Relaxed structures from a DFT study of a free-standing (111) film of 5 cation layers cut from non-polar orthorhombic (Pbcn) HfO2; indexed on a 4.9 × 5.7 × 5.2 Å cell, at +3% biaxial strain, bare

They can include metastable forms, forms that only their symmetry keeps from distorting, and reference structures, such as a clean host or a free molecule. Many lattices were held, and may come from another functional. Learned potentials proposed many of the starting structures, and made any amorphous part.

A film (20 Hf and 40 O atoms), relaxed in r2SCAN+rVV10:
60
Lattice="7.3623 0 0 -3.4591 6.9332 0 0 0 27.1" pbc="T T F"
O 4.221 0.418 6.994
O 1.283 1.178 7.235
O 3.119 5.53 7.213
O -0.369 4.409 7.377
Hf 1.191 5.63 7.839
Hf -2.585 6.196 8.004
Hf 3.156 1.646 8.169
Hf -0.18 2.523 8.18
O 5.073 2.482 8.541
O 1.736 3.316 8.612
O -0.587 6.746 9.036
O -0.138 0.546 9.184
O 4.631 5.024 9.663
O 1.679 5.676 9.872
O -0.36 3.179 10.097
O 3.173 2.118 10.316
Hf 4.964 3.206 10.526
Hf 1.564 3.662 10.708
Hf 3.485 6.434 10.922
Hf 0.069 6.871 11.021
O 5.402 0.954 11.317
O -1.954 6.885 11.48
O 3.319 4.425 11.697
O 0.395 5.077 11.922
O 1.102 2.595 12.408
O 5.527 3.292 12.598
O 3.412 0.832 12.913
O 3.438 6.757 13.072
Hf 1.395 0.835 13.374
Hf 5.331 1.318 13.465
Hf -0.018 4.033 13.635
Hf 3.918 4.516 13.727
O -1.585 5.527 14.029
O 1.901 4.518 14.188
O -0.214 2.058 14.503
O 4.211 2.755 14.692
O 4.919 0.274 15.179
O 1.994 0.926 15.404
O 3.807 5.398 15.621
O -0.089 4.397 15.785
Hf 1.784 5.413 16.08
Hf -1.632 5.85 16.179
Hf 3.749 1.689 16.393
Hf 0.349 2.145 16.575
O 2.14 3.233 16.785
O 5.673 2.172 17.004
O 0.174 6.609 17.228
O 0.681 0.327 17.437
O -1.911 4.805 17.918
O 2.44 5.538 18.065
O 3.577 2.035 18.49
O 0.239 2.869 18.56
Hf 5.493 2.828 18.921
Hf 2.156 3.706 18.932
Hf -2.924 6.089 19.097
Hf 0.661 6.655 19.262
O 5.682 0.942 19.723
O 4.029 4.174 19.866
O -1.267 6.756 19.888
O 1.09 4.933 20.106
